Al substituting for Ti in TiSiO4 [F-43m] (1 in 4) was studied in PBEsol+U, where its calculated maximum gap around the Fermi energy equals 4.067 eV and its calculated energy gap between occupied and unoccupied states equals 0.000 eV.